Q: What does r²SCAN give for AuBa₂Ga₃ (space group Fmmm)?
A: The mean atomic volume is 28.7 Å³/atom.

Task: estimate the r²SCAN result for AlLa₄Pd (space group P2₁/m).
Answer: L* 84, a* (CIELAB colour) -1, b* coordinate in CIELAB colour space 6 and chroma C* 6